r2SCAN+rVV10 gives NaCdIn2 (space group R-3m) an α_sol (flat surface) of 13 %, a plasmonic FOM (−Re ε/Im ε) at 633 nm of 2.18, a spectral reflectance at 633 nm of 86 %, a light transmittance τv of a layer of thickness 10 nm under daylight illumination of 22 % and a reflectance contrast between polarisations at 633 nm of 2 points.
r2SCAN+rVV10 predicts that Ag₂I₆Ir (space group R-3, #148) has an α_sol (flat surface) of 77 %, a plasmonic FOM (−Re ε/Im ε) at 1550 nm of 0.17, a spectral reflectance at 1550 nm of 34 % and a reflectance contrast between polarisations at 1550 nm of 19 points.
r2SCAN predicts that RhTe₂Zr₆ (space group P-62m, #189) has an α_sol (flat surface) of 42 %, a plasmonic FOM (−Re ε/Im ε) at 633 nm of 0.00, a spectral reflectance at 633 nm of 55 % and a light transmittance τv of a layer of thickness 10 nm under daylight illumination of 21 %.
r2SCAN gives AlB2-type hafnium diboride (space group P6/mmm, #191) an α_sol (flat surface) of 45 %, a plasmonic FOM (−Re ε/Im ε) at 633 nm of 0.00, a spectral reflectance at 633 nm of 53 %, a reflectance contrast between polarisations at 633 nm of 0 points and a ratio of the second-largest to the largest principal plasma energy of 1.
r2SCAN predicts that CaCd₂Pd (space group Pnma, #62) has an α_sol (flat surface) of 31 %, a plasmonic FOM (−Re ε/Im ε) at 633 nm of 0.81, a spectral reflectance at 633 nm of 69 %, a light transmittance τv of a layer of thickness 10 nm under daylight illumination of 40 %, a reflectance contrast between polarisations at 633 nm of 11 points and a ratio of the second-largest to the largest principal plasma energy of 0.91.
r2SCAN predicts that Ca₂SbTl₅ (space group P4/mmm, #123) has an α_sol (flat surface) of 21 %, a plasmonic FOM (−Re ε/Im ε) at 532 nm of 1.33, a spectral reflectance at 532 nm of 74 %, a light transmittance τv of a layer of thickness 10 nm under daylight illumination of 27 %, a reflectance contrast between polarisations at 532 nm of 7 points and a ratio of the second-largest to the largest principal plasma energy of 0.96.
r2SCAN predicts that BeCaGe (space group P4/nmm, #129) has an α_sol (flat surface) of 59 %, a plasmonic FOM (−Re ε/Im ε) at 633 nm of 0.00, a spectral reflectance at 633 nm of 40 % and a light transmittance τv of a layer of thickness 10 nm under daylight illumination of 27 %.
r2SCAN+rVV10 gives Cu₂Pd₂SnZn₃ (space group R-3m, #166) an α_sol (flat surface) of 24 % and a plasmonic FOM (−Re ε/Im ε) at 800 nm of 5.09.
r2SCAN+rVV10 gives NiScSi (space group Pnma, #62) an α_sol (flat surface) of 49 %, a plasmonic FOM (−Re ε/Im ε) at 633 nm of 0.00 and a spectral reflectance at 633 nm of 51 %.
r2SCAN+rVV10 predicts that Ba₂Bi (space group I4/mmm, #139) has an α_sol (flat surface) of 66 %, a plasmonic FOM (−Re ε/Im ε) at 633 nm of 0.00 and a spectral reflectance at 633 nm of 37 %.
r2SCAN gives CuSrZn (space group Pnma, #62) an α_sol (flat surface) of 34 %, a plasmonic FOM (−Re ε/Im ε) at 555 nm of 0.60, a spectral reflectance at 555 nm of 65 %, a light transmittance τv of a layer of thickness 10 nm under daylight illumination of 27 %, a reflectance contrast between polarisations at 555 nm of 14 points and a ratio of the second-largest to the largest principal plasma energy of 0.70.
r2SCAN gives Bi₃Sn₃Sr₂ (space group R-3m, #166) an α_sol (flat surface) of 20 %, a plasmonic FOM (−Re ε/Im ε) at 633 nm of 1.51, a spectral reflectance at 633 nm of 81 % and a light transmittance τv of a layer of thickness 10 nm under daylight illumination of 25 %.
r2SCAN gives In₂LiMg₂ (space group Cmmm, #65) an α_sol (flat surface) of 20 %, a plasmonic FOM (−Re ε/Im ε) at 300 nm of 2.30, a spectral reflectance at 300 nm of 78 %, a light transmittance τv of a layer of thickness 10 nm under daylight illumination of 19 %, a reflectance contrast between polarisations at 300 nm of 8 points and a ratio of the second-largest to the largest principal plasma energy of 0.94.
r2SCAN predicts that Ga₆Rh₄Sr (space group P-6m2, #187) has an α_sol (flat surface) of 32 %, a plasmonic FOM (−Re ε/Im ε) at 633 nm of 0.47, a spectral reflectance at 633 nm of 64 %, a light transmittance τv of a layer of thickness 10 nm under daylight illumination of 26 %, a reflectance contrast between polarisations at 633 nm of 10 points and a mean imaginary relative permittivity ε″ due to interband transitions in the 800–2500 nm range of 54.9.
r2SCAN predicts that NPdSr (space group P4₂/mmc, #131) has an α_sol (flat surface) of 55 %, a plasmonic FOM (−Re ε/Im ε) at 633 nm of 0.00, a spectral reflectance at 633 nm of 34 % and a light transmittance τv of a layer of thickness 10 nm under daylight illumination of 68 %.
r2SCAN+rVV10 predicts that Ga2TaN2 (space group P63/mmc) has an α_sol (flat surface) of 35 %, a plasmonic FOM (−Re ε/Im ε) at 633 nm of 0.91, a spectral reflectance at 633 nm of 68 %, a light transmittance τv of a layer of thickness 10 nm under daylight illumination of 44 % and a reflectance contrast between polarisations at 633 nm of 25 points.